Compound; Case; Functional; Remark; Result
Si dangling bond (backed by two Si and one O) with added CH3 near the interface of HfO2/SiO2 on Si(001); distance from interface 1 0.6 Å, within Si, upper (001) face adjoining SiO₂; HISS; "one site in one model; the site was built around H, so may be tight; a lower structure may be missing; not checked against measurements"; "EB vs. free CH₃ radical, positive if bound, constant charge 0 2.80 eV; binding energy (positive if bound) relative to a free CH3 radical (Fermi level at the VBM of Si) 2.30 eV; binding energy (positive if bound) relative to a free CH3 radical (Fermi level at mid-gap of Si) 2.80 eV; binding energy (positive if bound) relative to a free CH3 radical (Fermi level at the CBM of Si) 2.80 eV"
clean strained Ge(001)-(2×1), ε∥ = −1.5%; reaction PH3(g) → PH2* + H* (dissociative adsorption) at the two atoms of one dimer (bare Ge and bare Ge), in-plane supercell area 2.48 nm²; RPBE//r2SCAN+rVV10; not checked against measurements; "adsorption energy before reaction (negative if bound) -0.39 eV; energy of reaction, from isolated reactants to product -0.80 eV"
reaction Ta((CH3)3CN)(N(CH3)2)3* + H* → Ta((CH3)3CN)(N(CH3)2)2* + HN(CH3)2* on Si-terminated TaSi2(10-12); -; harmonic transition-state theory on RPBE//rev-vdW-DF2; "the saddle is only one stage's, and another may be higher; DFT didn't follow the whole path"; "log10 of the site-normalized forward rate constant in s⁻¹ at unit coverages, 200 °C 2.0; log10 of the site-normalized forward rate constant in s⁻¹ at unit coverages, 300 °C 4.1; log10 of the site-normalized forward rate constant in s⁻¹ at unit coverages, 400 °C 5.6; log10 kb (s⁻¹ per site, unit coverages) at 300 °C -3.9"
wz-AlN with a cation-site Sc concentration of 33.3%; (0001) film, biaxial strain ε = +1%, one Al₃₂Sc₁₆N₄₈ quasirandom cell, no domain walls; r²SCAN; not checked against measurements; "C11 304 GPa; C12 141 GPa; C13 130 GPa; C33 188 GPa; C44 110 GPa"
amorphous SiOCN (hydrogen content 11 at.%, cell composition Si₄₀O₄₀N₁₈C₁₀H₁₄); one triplet O2 molecule, min.-energy site, 1 cell, d(center–nearest atom) = 2.8 Å in pristine glass, min. contact d(O···H) = 2.66 Å; r2SCAN+rVV10; "not checked against measurements; the glass is a bond-switching model; the search can miss sites where the gas takes an electron or reacts"; "E(host + dissolved gas) − E(host) − E(free gas) -0.31 eV; zero-point energy correction to the solution energy 0.02 eV"
atomic F adsorbed on bare diamond(100), with symmetric dimers (2×1); coverage 0.99 per nm²; r2SCAN+rVV10; this method missed its lab check; "E_slab+ads − E_slab − E_ads,free -4.66 eV; E(adsorbate/surface) − E(surface) − ½E(F₂) -3.80 eV"
Si₄O₅N₂ (amorphous); one triplet O2 molecule; PBE0-D3(BJ) on r2SCAN+rVV10 geometries; "not checked against measurements; a learned potential made the glass; the search can miss sites where the gas takes an electron or reacts"; "median of ETS − E_gas for permeation over 5 cells (TS: highest point of the easiest path through the glass, gas: free-gas reference state) 1.46 eV; activation energy for diffusion, from the most stable site to the top of the easiest path through the glass (median of 5 cells) 1.68 eV"
H/InP(110) with 10.9 H atoms nm⁻² adsorbed on the originally clean surface; removal of one surface atom as InH3(g), 1.47 nm² slab cell; r2SCAN+rVV10; "not checked against measurements; a rebuilt layer, which a real surface needn't reach; an upper bound"; removal energy of the most easily removed site found, with surface species providing any ligands 3.27 eV